Simulation summary

reaction Si3H8* → SiH3SiH2* + SiH3* on Si-terminated PtSi(011) (axes b < a < c) precovered with 3.8 CH3 per nm², lateral cell area: 1.58 nm²; rev-vdW-DF2; Si–Si distance at the transition state (breaking bond) 2.57 Å; imaginary frequency of the transition state (magnitude, rigid slab) 131 cm-1; net atomic Bader charges summed over the adsorbate in the transition state -0.02 e; E_ZPE(TS) − E_ZPE(IS) -0.04 eV
SiH3SiH2* decomposition to SiH3* and SiH2* over the Si-terminated (210) facet of HfSi (lattice parameters ordered b < c < a); rev-vdW-DF2; Si–Si distance at the transition state (breaking bond) 3.49 Å; imaginary frequency of the transition state (magnitude, rigid slab) 131 cm-1; net atomic Bader charges summed over the adsorbate in the transition state -0.63 e; E_ZPE(TS) − E_ZPE(IS) -0.03 eV
reaction Si2H6* → 2 SiH3* on Co/Si-terminated CoSi(100) precovered with 1.3 iPr-amd per nm², 1.56 nm² cell, iPr-amd: N,N'-diisopropylacetamidinate; rev-vdW-DF2 (remark: the barrier may be too high, as the path starts above the reactants' lowest state); Si–Si distance at the transition state (breaking bond) 3.39 Å; imaginary frequency of the transition state (magnitude, rigid slab) 222 cm-1; net atomic Bader charges summed over the adsorbate in the transition state -0.01 e; E_ZPE(TS) − E_ZPE(IS) -0.01 eV